Calculated properties

| Formula | Symmetry | Method | Remark | Magnetic moment [μ_B/atom] |
|---|---|---|---|---|
| Ni3CdZn2Al12 | I4/mcm, #140 | DFT (r2SCAN) | - | 0.00 |
| ordered TbNi3Ga0.5Al4.5 | P6/mmm, #191 | DFT-PBEsol | 4f moments left out | 0.00 |
| KMn3N | P4/mmm, #123 | DFT (r2SCAN) | - | 0.83 |
| LaNi2B2C | I4/mmm, #139 | DFT (r2SCAN) | - | 0.00 |
| CaLa2CeN4 | C2/m, #12 | DFT (r2SCAN) | - | 0.00 |
| ScTiNbB6 | R3m | DFT (r2SCAN) | - | 0.00 |
| La2NiSe2S2 | I4/mmm | DFT-PBEsol | the magnetic order is undecided | 0.00 |
| BaCaMgWN4 | P21/m, #11 | DFT (r2SCAN) | - | 0.00 |